Calculated properties

La6 Se1 Si2 Te3 (C2/m) was studied in r2SCAN+rVV10, where its abs. cross section per particle volume (small sphere in water, 400–700 nm) equals 14 μm²/μm³ and its abs. cross section per particle volume (small sphere in water, 700–1350 nm) equals 8.3 μm²/μm³.

Hf1 Ti1 Zn1 (P4/nmm) was studied in DFT-r2SCAN, where its abs. cross section per particle volume (small sphere in water, 400–700 nm) equals 12 μm²/μm³ and its abs. cross section per particle volume (small sphere in water, 700–1350 nm) equals 4.8 μm²/μm³.